Simulation summary

Compound	Symmetry	Case	Method	Result
LiCr₂F₆	P4₂nm	-	r2SCAN+U	density 3.66 g/cm3; energy relative to competing phases 17 meV atom⁻¹
Sc₂Hf₄O₁₁	P1	-	GGA-PBE	density 7.72 g/cm3; energy relative to competing phases 69 meV atom⁻¹; cohesive energy E_c 7.44 eV/atom
La₂CoNiI	P6̄m2	-	r2SCAN meta-GGA	density 6.67 g/cm3; energy relative to competing phases 25 meV atom⁻¹; cohesive energy E_c 4.37 eV/atom; density of states at the Fermi energy 0.73 per eV per atom
Cs₂PtAs₂	Cmcm	-	GGA-PBE	density 5.70 g/cm3; cohesive energy E_c 3.10 eV/atom
Mn2SnCl6	Pnnm	-	r2SCAN+U	density 3.23 g/cm3; energy relative to competing phases 43 meV atom⁻¹
Cd₂HfF₈	I4̄2m	-	r2SCAN+rVV10	density 6.36 g/cm3; energy relative to competing phases 16 meV atom⁻¹; cohesive energy E_c 4.73 eV/atom
Rb₂KScF₆	I4/m	-	GGA-PBE	density 3.20 g/cm3; energy relative to competing phases -8 meV atom⁻¹; cohesive energy E_c 4.65 eV/atom
CaY₂Ni₂Si₄	Cmcm	-	r2SCAN meta-GGA	density 4.42 g/cm3; cohesive energy E_c 5.02 eV/atom; density of states at the Fermi energy 0.43 per eV per atom
TbS₂	P2₁/c	-	r2SCAN meta-GGA	density 6.08 g/cm3; energy relative to competing phases -5 meV atom⁻¹
Fe₃GaAs	P6̄m2	-	r2SCAN meta-GGA	density 7.46 g/cm3; energy relative to competing phases 235 meV atom⁻¹; cohesive energy E_c 3.89 eV/atom; density of states at the Fermi energy 0.46 per eV per atom
D019 WIr₃	-	-	GGA-PBE	density 21.45 g/cm3; energy relative to competing phases -203 meV atom⁻¹; cohesive energy E_c 7.96 eV/atom; density of states at the Fermi energy 0.54 per eV per atom
HfAuAl	P6̄m2	spin-unpolarized	r2SCAN meta-GGA	density 12.22 g/cm3; cohesive energy E_c 5.05 eV/atom; density of states at the Fermi energy 0.24 per eV per atom